{"formula": "V_O defect in amorphous Ga-Zn oxide, Ga/Zn = 5/1", "case": "mean over 20 sites with 3 Ga around the O site, Fermi level at the conduction band minimum, against ½O2", "xc": "hybrid DFT (HSE06)", "remark": "a learned potential made the glass; not checked against measurements", "formation energy in charge state 0 [eV]": 3.81}
{"formula": "CHCCCHCHC/Ir(211)", "xc": "rev-vdW-DF2", "remark": "this method missed its lab check", "formation energy relative to CH4(g) and H2(g) [eV]": 5.68}
{"formula": "CH3CH2C(O)CHCHCHCH adsorbed on Mo(110)", "xc": "rev-vdW-DF2", "remark": "this method missed its lab check", "E_f [CH4(g)/H2O(g)/H2(g) reference] [eV]": 3.84}
{"formula": "CHCH2OH/Ru(0001)", "xc": "r²SCAN+rVV10//rev-vdW-DF2", "remark": "the same calculation in rev-vdW-DF2 missed its lab check", "E_f [CH4(g)/H2O(g)/H2(g) reference] [eV]": 1.60}